HSE06 predicts that triclinic Ag2GaBTeSe3 in #1 (remark: doubtful: it includes the strain energy of another functional's geometry) has a ΔH_mix relative to Ag2GaBSe4 (I-4) and Ag2GaBTe4 (I-4) of 11.85 meV per atom. MACE-MPA-0 (machine-learned potential) predicts that tetragonal SrCu2GeP in #107 has a ΔEf of -0.5 eV per atom. HSE06 predicts that tetragonal SrSnC in #129 has a lowest optical-branch frequency at the BZ center (negative for an imaginary mode) of 72.94 cm⁻¹. HSE06 gives tetragonal BaAg2As2 in #139 a DOS within ~0.2 eV of EF of 0.238 states/eV per atom. HSE06 gives orthorhombic Ca2ZnNi2 in #71 a calculated electronic band gap of 0.0 eV. DD-r2SCANH predicts that Cs2TlInBr4 in P2/m has a calculated Eg (direct) of 4.815 eV. evGW0@r2SCAN predicts that hexagonal CaZnOTe in #186 (fixed SrZnOTe cell) has a calculated Eg (direct) of 2.912 eV. HSE06 predicts that cubic IrAsTe in #198 (fixed IrSbTe cell) has a calculated Eg (direct) of 1.926 eV.